Simulation summary

| Compound | Space group | Case | Theory | Remark | Result |
|---|---|---|---|---|---|
| ZrO$_2$(001) (monoclinic, clean surface) | - | ordered monolayer of the amine C18H39N (R-NH2 → RNH2*, R = octadecyl), 2.48 molecules per nm², 2 per cell | rev-vdW-DF2 | this kind of calculation missed its lab check; such changes were mostly too negative; the surface may rebuild to a lower form; includes a rearrangement of the surface | surface-dipole contribution to the work function change on coating (vacuum-level step, no band bending) -1.54 eV |
| reaction Al(N(CH3)2)3* → Al(N(CH3)2)2* + N(CH3)2* on Al-terminated RuAl(100) precovered with 1.9 tmm per nm² | - | 1.61 nm² cell, tmm: trimethylenemethane | harmonic transition-state theory on RPBE//rev-vdW-DF2 | may be too fast, as any rise to the separated fragments isn't counted; the reactant is unbound in this method, so this means little | 200 °C forward rate constant, log10(k/s⁻¹) 6.5; 300 °C forward rate constant, log10(k/s⁻¹) 7.6; 400 °C forward rate constant, log10(k/s⁻¹) 8.4 |
| amorphous indium gallium oxide with an atomic In:Ga ratio of 1:1 | - | O atom (bonded to 2 In and 1 Ga; 3.42 Å from the defect) at an O vacancy (charge 0; the missing O was bonded to 3 Ga; nearest metals Ga at 1.4 Å, Ga at 1.9 Å, Ga at 2.3 Å, In at 3.4 Å and Ga at 3.7 Å) | HSE06 on r²SCAN geometries | such values missed their lab check; a learned potential made the glass | NQCC C_Q for ¹⁷O 6.20 MHz |
| theta-Al$_2$O$_3$ | C2/m, No. 12 | $\mathrm{Si_{Al}}$-$\mathrm{Si_{Al}}$ complex, in its lowest form at each charge | HSE06 | the pair may not be bound; its two charges lie on unlike sites or axes; not checked against measurements | (+2/0) thermodynamic transition level above the valence band edge 5.28 eV; pressure coefficient of the (+2/0) transition level relative to the valence band maximum 4 meV/GPa; shift per unit pressure of the (+2/0) trap depth measured from the conduction band edge, E$_C$ − E$_T$ 42 meV/GPa |
| polar Pca2_1 Hf$_{0.5}$Zr$_{0.5}$O$_2$(001) slab between the O faces of two IrO$_2$(100) electrodes shorted together | - | 8 cation planes thick, ordered alloy, rutile IrO2 strained to fit the film, abrupt single-domain model, polarization counted from cubic fluorite, with 1/2 N added for each outermost cation at its top interface, polarized away from the top interface | TASK on r²SCAN+rVV10 geometries | not checked against measurements; an electrode reconstructed; the reference film became distorted at an interface | Δ(E$_{CBM}$ − E$_F$) at the top interface relative to the stoichiometric termination -0.69 eV |
| rock-salt GaN co-doped with 25 at.% Be and 25 at.% Hf (cation basis) | - | stress-free, one quasi-random Ga24Be12Hf12N48 cell | r²SCAN+rVV10 | not checked against measurements | a lattice parameter 4.333 Å |
| α-quartz SiO$_2$ | - | $\mathrm{B_{i}}$, net spin 1 μB at charge 0 and 0 μB at charge -1, in a metastable form at charge -1 | HISS | one charge is never the lowest (negative U); this method missed its lab check | (0/−1) thermodynamic transition level above the valence band edge 6.84 eV; (0/−1) thermodynamic transition level below the conduction band edge 2.13 eV |
| amorphous In-Zn oxide (In:Zn = 1:2) | - | Zn atom (bonded to 5 O; 3.56 Å from the defect) at interstitial H (charge -1; as a hydroxyl; nearest metals In at 2.5 Å, In at 2.6 Å, In at 2.8 Å, In at 2.9 Å and In at 3.3 Å) | HSE06 on r²SCAN geometries | such values missed their lab check; a learned potential made the glass; metals trap two of the electrons, and in HSE06 such forms are almost never as stable as charge +1; includes a lasting rearrangement of the glass | nuclear quadrupole coupling constant C_Q of ⁶⁷Zn 11.9 MHz |
| unpassivated germanium (100) in the p(2×2) tilted-dimer structure | - | surface Ge atom (bonded to 3 Ge, and to Hf of the adsorbate; 0.4 Å below the adsorbate-free surface's top heavy atom) beside intact adsorbed HfCp(NMe2)3, coverage 0.78 per nm² | PBEsol ΔSCF on r²SCAN+rVV10 geometries | its lab check passed, but had no case like this; partly dissociated, with a bond stretched by over 18%; a 3p hole stands in for the 3d one | Ge 3d5/2 BE (vs. E$_{vac}$ of the adsorbate-free surface, one-point calibration to experiment) 33.24 eV; ΔE$_B$(Ge 3d5/2) relative to the substrate line -0.58 eV |
| amorphous indium gallium oxide with an atomic In:Ga ratio of 3:1 | - | In atom (bonded to 5 O; 3.11 Å from the defect) at interstitial H (charge +1; as a hydroxyl; nearest metals In at 2.6 Å, Ga at 2.6 Å, Ga at 2.7 Å, In at 2.9 Å and In at 2.9 Å) | r²SCAN | such values missed their lab check, which had only other elements; a learned potential made the glass | QCC C_Q for In-115 -95 MHz; asymmetry parameter η of the electric field gradient tensor 0.87 |
| hydroxylated m-HfO$_2$($\bar{1}$11) with 2.3 terminal OH, 2.3 bridging OH and 2.3 H$_2$O per nm² | - | C atom (bonded to 3 H and C) of intact adsorbed EtSH, coverage 0.76 per nm² | HSE06 ΔSCF on r²SCAN+rVV10 geometries | its lab check passed, but had no case like this | C 1s BE (vs. E$_{vac}$ of the adsorbate-free surface, one-point calibration to experiment) 290.15 eV |
| (001)-oriented tetragonal PbZr$_{0.5}$Ti$_{0.5}$O$_3$ film (P4mm) sandwiched between shorted oxygen-terminated IrO$_2$(101) electrodes | - | 11 cation planes thick, ending in (Zr,Ti)O2, ordered alloy, rutile IrO2 strained to fit the film, abrupt single-domain model | PBEsol with a finer k-mesh on r²SCAN+rVV10 geometries | the same calculation in HSE06 missed its lab check; the electrode is strained by up to 5.9%; an electrode reconstructed | E$_C$ − E$_F$ at the interface that the polarisation points away from 1.61 eV; electron barrier Φ$_e$ at the interface with positive bound polarization charge 0.57 eV; hole SBH at the interface on the tail side of the polarization vector 0.78 eV; depth of the valence-band maximum below the electrode Fermi level (P toward the interface) 1.83 eV |
| wurtzite GaN with Fe on 4.17% of the cation sites | - | stress-free, one quasi-random Ga46Fe2N48 cell | r²SCAN | not checked against measurements | ε$_⊥$^S (static, E ⊥ c) 9.85; static dielectric constant parallel to c at constant strain, ε$_∥$^S 10.91 |
| wurtzite GaN | P6$_3$mc, No. 186 | $\mathrm{V_{Ga}}$-$\mathrm{Al_{Ga}}$ complex, charge -2, C1 symmetry, further mode above the host's phonon bands: the highest of 4, largest on an N with 3 Ga as neighbours | r²SCAN | - | harmonic vibrational frequency 782 cm-1 |
| rhombohedral LaAlO$_3$ | - | $\mathrm{H_{i}}$-$\mathrm{Hf_{Al}}$ complex, charge +1, C1 symmetry, local vibrational mode: the highest of 4, an asymmetric La-H-La stretch | RPBE at r²SCAN's lattice | may depend on the cell's size and k-points | harmonic vibrational frequency 1135 cm-1 |
| Si$_2$H$_6$(ads) → SiH$_3$SiH$_2$(ads) + H(ads) on acac-precovered (2.6 nm⁻²) Co/Si-terminated CoSi(100) | - | 1.56 nm² cell, acac: acetylacetonate | harmonic transition-state theory on optB88-vdW//rev-vdW-DF2 | the same calculation in rev-vdW-DF2 missed its lab check on clean surfaces' barriers; the surface itself rearranges; the layer rearranges into a higher form than its reference, and a lower one may exist; it may split as it lands | 200 °C forward rate constant, log10(k/s⁻¹) 10.2; 300 °C forward rate constant, log10(k/s⁻¹) 10.7; 400 °C forward rate constant, log10(k/s⁻¹) 11.1 |